crystal, symmetry, method, result
FrLaF4, Pnma, r2SCAN, "r.m.s. amplitude of vibration of fluorine parallel to the a axis at 298 K 0.122 Å; RMS atomic displacement (F, b axis, 298 K) 0.116 Å; 298 K rms displacement ⟨u_c²⟩^(1/2) of fluorine atoms 0.120 Å"
LiNd2OsO6, P21/c, r2SCAN, "r.m.s. amplitude of vibration of lithium parallel to the a axis at 298 K 0.123 Å; RMS atomic displacement (Li, b axis, 298 K) 0.135 Å; 298 K rms displacement ⟨u_c²⟩^(1/2) of lithium atoms 0.109 Å; r.m.s. amplitude of vibration of neodymium parallel to the a axis at 298 K 0.077 Å; RMS atomic displacement (Nd, b axis, 298 K) 0.072 Å; 298 K rms displacement ⟨u_c²⟩^(1/2) of neodymium atoms 0.072 Å"
BaNdInO4, P21/c, r2SCAN, "r.m.s. amplitude of vibration of barium parallel to the a axis at 298 K 0.092 Å; RMS atomic displacement (Ba, b axis, 298 K) 0.092 Å; 298 K rms displacement ⟨u_c²⟩^(1/2) of barium atoms 0.099 Å; r.m.s. amplitude of vibration of neodymium parallel to the a axis at 298 K 0.072 Å; RMS atomic displacement (Nd, b axis, 298 K) 0.070 Å; 298 K rms displacement ⟨u_c²⟩^(1/2) of neodymium atoms 0.086 Å"
Ca5MgS6, "C2/m, monoclinic", r2SCAN, "r.m.s. amplitude of vibration of sulfur parallel to the a axis at 298 K 0.087 Å; RMS atomic displacement (S, b axis, 298 K) 0.087 Å; 298 K rms displacement ⟨u_c²⟩^(1/2) of sulfur atoms 0.088 Å"
MgFeRhO4, "P4122, tetragonal", r2SCAN+U, "298 K rms displacement ⟨u_c²⟩^(1/2) of magnesium atoms 0.073 Å; u_rms,⊥c(Mg, 298 K) 0.073 Å; 298 K rms displacement ⟨u_c²⟩^(1/2) of iron atoms 0.070 Å; u_rms,⊥c(Fe, 298 K) 0.071 Å; 298 K rms displacement ⟨u_c²⟩^(1/2) of rhodium atoms 0.055 Å; u_rms,⊥c(Rh, 298 K) 0.056 Å"
TbRh2Ge2, "I4/mmm, tetragonal", r2SCAN, "298 K rms displacement ⟨u_c²⟩^(1/2) of terbium atoms 0.091 Å; u_rms,⊥c(Tb, 298 K) 0.080 Å; 298 K rms displacement ⟨u_c²⟩^(1/2) of rhodium atoms 0.080 Å; u_rms,⊥c(Rh, 298 K) 0.062 Å; 298 K rms displacement ⟨u_c²⟩^(1/2) of germanium atoms 0.069 Å; u_rms,⊥c(Ge, 298 K) 0.071 Å"
NiAl2S4, P4122, r2SCAN, "298 K rms displacement ⟨u_c²⟩^(1/2) of nickel atoms 0.082 Å; u_rms,⊥c(Ni, 298 K) 0.080 Å; 298 K rms displacement ⟨u_c²⟩^(1/2) of aluminum atoms 0.080 Å; u_rms,⊥c(Al, 298 K) 0.080 Å; 298 K rms displacement ⟨u_c²⟩^(1/2) of sulfur atoms 0.077 Å; u_rms,⊥c(S, 298 K) 0.076 Å"
BiCu3O2(SeO3)2I, "Pmmn, orthorhombic", r2SCAN+rVV10, "r.m.s. amplitude of vibration of selenium parallel to the a axis at 298 K 0.097 Å; RMS atomic displacement (Se, b axis, 298 K) 0.094 Å; 298 K rms displacement ⟨u_c²⟩^(1/2) of selenium atoms 0.088 Å; r.m.s. amplitude of vibration of iodine parallel to the a axis at 298 K 0.118 Å; RMS atomic displacement (I, b axis, 298 K) 0.116 Å; 298 K rms displacement ⟨u_c²⟩^(1/2) of iodine atoms 0.120 Å"